DFT results

r2SCAN run on Ru (P63/mmc), ordered alloy with Pd on 1 of 16 Ru sites, neutral Ru15Pd cell of symmetry P-6m2, in tension along [0001], other stresses relaxed (remark: run without spin, though a magnetic state lies lower at the highest stress) finished: true tensile stress σ at ε = 1% = 5.47 GPa, true tensile stress σ at ε = 2.5% = 13.1 GPa, true tensile stress σ at ε = 5% = 24.2 GPa, true tensile stress σ at ε = 7.5% = 32.6 GPa, true tensile stress σ at ε = 8.8% = 34.8 GPa, true tensile stress σ at ε = 10% = 35.5 GPa
r2SCAN run on amorphous In-Ga-Zn oxide (In:Ga:Zn = 5:1:3), In atom (bonded to 5 O; 2.97 Å from the defect) at two interstitial H from a split H2 (charge 0; as one H on metal and a hydroxyl; the metals nearest to either H are Zn at 1.7 Å, Zn at 2.0 Å, In at 2.5 Å, In at 2.6 Å and In at 2.6 Å) (remark: such values missed their lab check, which had only other elements; a learned potential made the glass) finished: quadrupole coupling constant C_Q of ¹¹⁵In = 125 MHz, quadrupole asymmetry parameter η = 0.14
transition-state theory on r2SCAN+rVV10 run on amorphous Si3N4 with 4.3 NH2 and 4.3 NH per nm², etch step (*N)2(*NH)SiF + HF(g) + HF(g) → (*N)2SiF2 + *NH2 + HF(g) (HF breaking the Si-N back bond (to *NH), with a second HF as the proton's relay), at the Si that starts bonded to F at 1.61, N at 1.70, N at 1.78 and N at 1.82 Å, whose 1.70 Å bond breaks, 1.16 nm² cell (remark: this method missed its lab check on barriers; a higher saddle may lie on the way; a proton is already shared or passed in the adsorbed state; its edge-sharing tetrahedra may be unusually reactive; one patch of a glass that a learned potential made; one site of one small amorphous model; the path runs on past a lower adduct; the products lie above the transition state; the saddle covers only a later part of the step; the surface is metastable, as it has a lower form) finished: log10 of the rate constant in s⁻¹ for reaction from the adsorbed state at 25 °C = -27.6, log10 of the rate constant in s⁻¹ for reaction from the adsorbed state at 250 °C = -10.1, log10 of the rate constant in s⁻¹ for reaction from the adsorbed state at 600 °C = -0.6
PBEsol on r2SCAN geometries run on Ta4N5 (I4/m), dissolved Ga, rich limits set by the pure elements or spontaneous vacancies, ignoring other compounds (remark: not checked against measurements; this route is in doubt) finished: Ta-rich equilibrium activation enthalpy of interstitial diffusion, with its most stable site as the zero of energy = 4.64 eV, N-rich equilibrium activation enthalpy of interstitial diffusion, with its most stable site as the zero of energy = 6.59 eV
r2SCAN+rVV10 run on hydroxylated α-Al2O3(0001), with 15.3 bridging OH per nm², band of the symmetric C-H stretch of CH3 bonded to Al (2 modes per cell) at the reacting site after the step O-SiMe3* + AlMe3 → O-AlMe2* + SiMe4 (earlier: SiMe3(NMe2) binds at O-H and loses NMe2 as HNMe2), 1.4 nm² cell (remark: not checked against measurements; the product may have lower forms) finished: infrared band strength per cell for out-of-plane polarisation = 2.2 km/mol
r2SCAN on PBEsol geometries run on TiSi2 (Cmcm), randomly placed interstitial O atoms, 12.1 per 100 lattice sites, begun on the site that a later DFT search found finished: Fermi-level DOS per atom = 0.33 states/(eV atom)
PBE0-D3(BJ)/SMD//B3LYP-D4 run on F⁻-induced Si-O bond rupture with NH4⁺ present in the Si(OH)F2-OSi(OH)3 cluster model of SiO2 in aqueous media, associative route in 1 M pre-associated etchant with 3 extra explicit solvent waters (remark: this method missed its lab check) finished: Gibbs energy change ΔG for forming the prereaction complex from the separated reactants at 25 °C = -12.9 kJ/mol, ΔG of TS1 for Si-F bond formation at 25 °C with respect to the separate reactants = 16.5 kJ/mol, G(first intermediate, adduct) − G(separated reactants) at 25 °C = -24.8 kJ/mol, ΔG_TS2 relative to the free reactants (Si-O bond forming, T = 25 °C) = 20.5 kJ/mol, Gibbs free energy of the second intermediate (adduct) relative to the separated reactants at 25 °C = 12.3 kJ/mol, G(TS3, 3 H transfers) − ΣG(isolated reactants) at 25 °C = 41.0 kJ/mol
HSE06 run on SiO2 on the polar faces of GaN, N atom (bonded to 1 Si at 1.83 Å and 3 Ga at 1.93 to 1.96 Å; 3.1 Å from the defect's centre; 0.7 Å into the GaN from the interface at the N face (000-1) of GaN) at an N dangling bond (backed by three Ga) with O in place of the N (charge 0; 1.1 Å into the GaN from the interface at the N face (000-1) of GaN) in a stack (remark: one small model of the interface) finished: N IAO charge (ground state) = -0.93 e
r2SCAN+rVV10//rev-vdW-DF2 run on the reaction Rh(CH2CHCH2)(CO)2* → Rh(CH2CCH2)(CO)2* + H* on Si-terminated MnP-type RhSi(011) (axes b < a < c) precovered with 20.2 Rh per nm², 1.58 nm² cell (remark: the same calculation in rev-vdW-DF2 missed its lab check on clean surfaces' barriers; an adsorbed state may be short-lived; it may split as it lands; the surface itself rearranges) finished: activation energy from the adsorbed reactant = 1.06 eV
LDA + Kubo-Greenwood on PBEsol geometries run on structurally amorphous Ru60Ta15C25, quenched from the liquid, stationary atoms (remark: the same calculation in r2SCAN missed its lab check on glasses; some light atoms bonded to each other; a learned potential made the glass) finished: residual resistivity = 137 uOhm cm
HSE06 on r2SCAN geometries run on a-GaZnO (Ga:Zn = 1:5), O atom (neighbours Ga at 1.89 Å (which has 3 O), Zn at 1.94 Å (4 O), Zn at 2.08 Å (4 O), Zn at 2.18 Å (4 O); 3.07 Å from the defect) at an O vacancy holding one H (charge 0; as H on metal; the missing O was bonded to 2 Ga and 1 Zn; nearest metals Ga at 1.8 Å, Ga at 1.8 Å, Zn at 1.9 Å, Zn at 3.3 Å and Zn at 3.4 Å) (remark: not checked against measurements; a learned potential made the glass; it may ionize in a larger cell; this form is never the stable one in HSE06) finished: Fermi contact coupling A_iso of ¹⁷O = -62.5 MHz, ¹⁷O hyperfine principal value (smallest in magnitude) = -51.0 MHz, oxygen-17 principal hyperfine parameter A of intermediate magnitude = -51.8 MHz, ¹⁷O hyperfine principal value (largest in magnitude) = -84.7 MHz
r2SCAN+rVV10 run on H-covered C(111) diamond, reaction SiH3(g) + H* → SiH4(g) (abstraction by a radical) at a surface C atom, 0.88 nm² simulation cell finished: zero-point vibrational contribution to the activation energy out of the adsorbed precursor state = -0.16 eV, change in the transition-state energy on including ZPE, versus separated reactants = -0.13 eV, ZPE shift of the initial-state adsorption energy (before reaction) = 0.02 eV, ΔE_ZPE of the overall reaction, from separated reactants to separated products = -0.07 eV